Simulation summary

compound  theory  shortest bond from adsorbate P to surface Mo [Å]  P-H bond length within the adsorbate [Å]
PH2 adsorbed on Si-terminated Mo5Si3(110)  rev-vdW-DF2  2.42  1.42